DFT results

With LC-ωPBE-D3(BJ)/SMD//B3LYP-D4 with no outer waters and a literature proton hydration energy, we obtain for the formation of neutral [Mg(C₂H₆O₇P₂)(H₂O)₄] and H⁺ from the [Mg(C₂H₇O₇P₂)(H₂O)₄]⁺ cation in water (ligand, in any protonation state: 1-hydroxyethane-1,1-diphosphonate) (remark: the same calculation in ωB97M-V/SMD missed its lab check; the method's mean absolute error on like measurements is 4.1 log units) a pKa value at 25 °C of 0.8.
Calculations on the point defect Ni_Sn in cassiterite (SnO₂) (charge +1, spin 1/2, about C2v symmetry, nucleus: Sn with 6 O at 2.05 to 2.09 Å, 3.63 Å from the atom with the most spin, mean of 2 alike) with HSE (remark: the isotropic part lacks core polarization) yield an a_iso(¹¹⁹Sn) of 23.3 MHz and an axial component b of the tin-119 hyperfine tensor (A∥ = A_iso + 2b) of -0.40 MHz.
With optB88-vdW//rev-vdW-DF2, we obtain for Ru(CH₂CHCHCH₂)(CO)₃* → Ru(CH₂CHCHCH)(CO)₃* + H* on Ru(0001) already carrying 1.9 × 10¹⁴ CH₂CHCHCH₂/cm² (1.59 nm² cell) (remark: the same calculation in rev-vdW-DF2 missed its lab check on clean surfaces' barriers; a ligand is bound by another atom than usual) an Ea from the adsorbed reactant of 0.35 eV.
Calculations on the Mg_Si–Si_C center in 4H-SiC (on the hexagonal site of Si and the quasi-cubic site of C, net spin 1 μB at charge +1 and 0 μB at charge 0, in a metastable form at charge 0) with HSE06 + one-dimensional multiphonon theory (remark: it has rearranged away from the named sites; one charge is never the lowest (negative U); other routes probably dominate; such values missed their lab check badly, and real capture can be far faster) yield a direct multiphonon electron capture cross-section at 300 K, charge state +1 of 1.1e-22 cm², a direct multiphonon electron capture cross-section at 150 K, charge state +1 of 2.4e-23 cm², a direct multiphonon electron capture cross-section at 450 K, charge state +1 of 5.1e-22 cm², a Cn (300 K, direct multiphonon capture, defect charge q = +1 before capture) of 2.1e-15 cm³/s and an Eσ for electron capture near 300 K, initial charge state q = +1 of 0.08 eV.
Calculations on Al(Me-amd)(CH3)2 adsorbed on Al/Cu-terminated θ-CuAl2(101) (Me-amd: N,N'-dimethylacetamidinate) with detailed balance with unit sticking on r2SCAN+rVV10//rev-vdW-DF2 (remark: the same calculation in rev-vdW-DF2 missed its lab check on binding energies) yield a log10 of the thermal desorption rate constant k_des in s⁻¹ at 200 °C of 3.2, a log10 of the thermal desorption rate constant k_des in s⁻¹ at 300 °C of 6.0 and a log10 of the thermal desorption rate constant k_des in s⁻¹ at 400 °C of 7.9.
With PBEsol on HSE06 geometries, we obtain for a Si vacancy (charge -2; spin moment 2 μB; 3.8 Å into the 4H-SiC from the interface at the C face (000-1) of 4H-SiC; nearest its centre are C at 2.0 Å, C at 2.1 Å and C at 2.1 Å) in a stack of SiO2 on the polar faces of 4H-SiC (remark: atoms' shifts narrowly missed their lab check; one small model of the interface) a defect-induced C 1s BE shift in the initial-state approximation (one atom, 2.0 Å from the defect center) of -1.80 eV, an initial-state contribution to the defect-induced C 1s binding-energy shift ΔEB of an individual atom 2.1 Å from the defect center (algebraically lower of 2 distinct shifts at that distance) of -1.94 eV, an average initial-state C 1s BE shift due to the defect for the 2 atoms in the higher-valued of 2 groups 2.1 Å from its center of -0.91 eV, a defect-induced Si 2p XPS binding energy shift in the initial-state approximation, averaged over 3 atoms located 3.0 Å from the center of the defect of -1.06 eV, a defect-induced initial-state Si 2p core-level shift averaged over 2 atoms at 3.1 Å from the defect centre, 3rd highest of the 3 groups at that distance of -1.08 eV and a defect-induced initial-state Si 2p core-level shift averaged over 5 atoms at 3.1 Å from the defect centre, 2nd highest of the 3 groups at that distance of -0.95 eV.
Calculations on the band of the antisymmetric Mo-O stretch of O bonded to Hf and Mo (mixed with the bend of OH bonded to two Hf; the lower in wavenumber of 2 such; one mode per cell) at the reacting site after the step O-H* + O-MoO2Cl* → (O)2MoO2* + HCl (earlier: MoO2Cl2 binds at O-H and loses Cl as HCl) on hydroxylated m-HfO₂(-111) surface (OH coverage: 2.3 nm⁻² terminal, 2.3 nm⁻² bridging) (1.3 nm² cell) with rev-vdW-DF2 (remark: such values missed their lab check in r2SCAN+rVV10; other bonds also changed, which the equation doesn't show; the product may have lower forms) yield an ω_harm of 700 cm⁻¹.
Calculations on GaMe3 adsorbed on bare tetragonal SrTiO3(001), SrO-ended (coverage 0.83 per nm², intact) with rev-vdW-DF2//r2SCAN+rVV10 (remark: not checked against measurements; the real surface's reconstruction is left out) yield an electronic adsorption energy ΔE_ads, exothermic negative of -1.97 eV.
With rev-vdW-DF2, we obtain for the band of the bend of OH bonded to Si (the higher in wavenumber of 2 such; one mode per cell) at the reacting site after the step O-HfI3* + NH3 → O-HfI2(NH2)* + HI (earlier: HfI4 binds at O-H and loses I as HI) on hydroxylated (101) face of α-cristobalite SiO₂ with 4.9 OH nm⁻² present as single silanols (1.6 nm² cell) (remark: such values missed their lab check in r2SCAN+rVV10; the product may have lower forms) an ω_harm of 1124 cm⁻¹.
Calculations on an ordered monolayer of the thiol C11H24OS (R-SH → RS* + H*, R = 11-hydroxyundecyl, H* on a surface anion) on adsorbate-free GaN(10-10) with r2SCAN+rVV10 on rev-vdW-DF2 geometries (remark: not checked against measurements; a small difference, which magnifies errors) yield a ΔE_rxn per additional molecule for a coverage change from 2.43 to 3.04 nm⁻² (exothermic if negative) of -4.1 eV and a ΔE_rxn per additional molecule for a coverage change from 3.04 to 4.06 nm⁻² (exothermic if negative) of -4.1 eV.
Calculations on monolayer AlInSe₂Te in the α-In₂Se₃ structure (bottom to top: Se-Al-Te-In-Se) (the polar form is the one with its fourfold metal below, uniform polarization reversal at fixed lattice, starting with the fourfold metal below and sixfold above, s is the path length over all atoms) with r2SCAN+rVV10 (remark: not checked against measurements) yield an out-of-plane offset of the central anion from the metals' mean height, positive upward, at s = 5.06 Å of -0.51 angstrom.
With r2SCAN+rVV10 on rescaled r2SCAN geometries, we obtain for the point defect Oᵢ in CoSi₂ (space group Fm-3m, #225) (under 1 bar of O2, if no compound forms) (remark: not checked against measurements; beyond the dilute limit, so only a formal value) a log₁₀ ceq (dissolved O atoms per host atom, T = 100 °C) of 11.5, a log₁₀ ceq (dissolved O atoms per host atom, T = 400 °C) of 4.8 and a log₁₀ ceq (dissolved O atoms per host atom, T = 800 °C) of 1.9.
Calculations on W on the Ru site at the coincidence interface between RuAl(110) and N-terminated TiN(111) (one solute atom per 1.64 nm², matched at 13:21 surface cells, rotated by 11.3°, TiN strained by 1.7% and -1.2%) with RPBE (remark: not checked against measurements; an idealized interface, with no sites tried inside the TiN) yield a ΔE_seg for the lowest-energy segregation site, bulk RuAl substitutional reference (negative = attractive) of -1.27 eV.
Calculations on Co on Ga's site in beta-Ga2O3 (space group C2/m) (on the Ga site with 6 O neighbours at a mean 2.00 Å, net spin 2 μB at charge 0 and 3 μB at charge -1, in a metastable form at charge 0) with HISS (remark: a lower electronic state was found; such values missed their lab check) yield a vertical emission energy for radiative electron capture at charge state 0 of 1.53 eV and a vertical optical transition energy for electron ionization at q = -1 of 4.21 eV.
Calculations on one Ar atom on free-standing monolayer 1H-MoSe2 with O in place of one Se of the upper face (at the transition state for passing through) with HSE06-D3(BJ) on r2SCAN+rVV10 geometries (remark: bonds of the sheet break open; new bonds form within the sheet) yield a magnetic moment from the integrated net spin density of 2 μB and a calculated Eg at Γ (81-atom periodic sheet) of 1.02 eV.
Calculations on the Σ7(321)[-111] symmetric tilt GB of CsCl-type RuAl with Mn replacing Ru (3.0 solute atoms per nm²) with PBEsol + Landauer transport (remark: the same calculation in r2SCAN missed its lab check on pure metals' clean boundaries; what a magnetic solute adds depends strongly on the functional; may not be converged) yield a ΔγGB (specific resistance change from the clean GB) of 0.24 fΩ m², a specific resistance (resistance × area) of 1.31 fΩ m², an average electron reflection coefficient of 64.1 % and a ballistic Landauer conductance per unit area of 0.4913 ×10¹⁵ S/m².
Calculations on polar orthorhombic (Pca21) HfO2 with Ti on 12.5% of the cation sites ((111) film at -2% biaxial strain, one quasi-random Hf28Ti4O64 cell, lowest unconstrained path found for polarization reversal in 32 formula units) with DFT-LDA (remark: not checked against measurements) yield a ferroelectric switching barrier of 20.7 meV per formula unit.
Calculations on a C atom (in C6H14AlO2; bonded to H, O and 2 C; one of 2 alike) of the adsorbed product of the step O-H* + Al(OiPr)3 → O-Al(OiPr)2* + iPrOH on hydroxylated α-Al₂O₃(0001) surface with 15.3 bridging OH groups per nm² (coverage 0.73 per nm²) with PBEsol ΔSCF on r2SCAN+rVV10 geometries (remark: not checked against measurements; the product may have lower forms) yield a core-level C 1s binding-energy shift (relative to C bonded to H, O and 2 C in gaseous Al(OiPr)3) of -1.73 eV.
With r2SCAN+rVV10, we obtain for a wurtzite Al₀.₆₇Sc₀.₃₃N(0001) capacitor with short-circuited Pt(111) electrodes (8 cation planes thick, ordered alloy with zigzag chains of the rarer cation, fcc Pt strained to fit the film, abrupt single-domain model, with 1 N removed and 1 O added for each outermost cation at its top interface, polarized toward the top interface) (remark: not checked against measurements) an out-of-plane strain at the film center relative to bulk with the same in-plane lattice parameters of -1.3 % and an average out-of-plane polar cation–anion displacement in the bulk of 0.50 angstrom.
With ωB97M-V//r2SCAN+rVV10, we obtain for the reaction Ni(CH3COO)2* → Ni vacancy + Ni(CH3COO)2(g) at a top Ni atom (originally bonded to 5 Cl) on NiCl₂(10-14) (1.44 nm² cell) (remark: not checked against measurements; a structure isn't fully relaxed; another spin state is close in energy) an etch product desorption energy of 3.38 eV.
With LC-ωPBE-D3(BJ)/SMD//B3LYP-D4, we obtain for the aqueous cleavage of the Al-O bond of Al(OH)2(H2O)-OSi(OH)3 (a cluster model of a silicate of Al) by acetic acid (3 further explicit waters, etchant at 1 mol/L, a path on which the metal first binds the new group) (remark: this method missed its lab check; includes the metal's uptake of water; the metal may hold too few waters; forms with a further bridge, which can be much lower, were left out) a Gibbs energy ΔG of the post-reactive complex relative to the reactants at infinite separation (25 °C) of -5.0 kJ/mol.
Calculations on Moᵢ diffusion in NbB₂ (space group P6/mmm, #191) with RPBE on r2SCAN geometries (remark: not checked against measurements) yield an Em in the (001) plane of 2.21 eV, a 3D migration barrier of 2.33 eV, a highest saddle-point energy along the Mo diffusion path relative to bulk Mo of 11.52 eV, an energy of the true interstitial relative to the lowest-energy configuration, in which it occupies a host site of 1.62 eV and a diffusion barrier between interstitial sites, excluding paths that rest on a host atom's site of 0.60 eV.
With r²SCAN, we obtain for Mg_Al at the Σ5 (310)[001] STGB of CsCl-type RhAl (one solute atom per 0.84 nm²) (remark: not checked against measurements) a Rice-Wang change in work of separation per solute atom, solute at its most stable site on either fracture surface (negative if embrittling) of -0.18 eV, a Δ(2γ_int), solute at its most stable site on either fracture surface of -0.03 J m-2 and a segregation energy at the free surface for the solute in its preferred site on either fracture surface, zero at a substitutional site in bulk RhAl (negative = segregates) of -0.26 eV.
Calculations on the point defect Pd_Mg in normal spinel MgAl₂O₄ (with the pure elements as reservoirs) with HSE (remark: a hybrid suits this metal reservoir poorly; not checked against measurements) yield a ΔHf (EF = E_VBM + Eg/2) of 7.04 eV, a q minimizing the formation energy E_f(q) at EF = Eg/2 above the VBM of 0.00 e, an E_f(q = +2, EF = E_VBM) of 4.50 eV, an E_f(q = +1, EF = E_VBM) of 4.76 eV, an E_f(q = 0, EF = E_VBM) of 7.04 eV and an E_f(q = -1, EF = E_VBM) of 11.16 eV.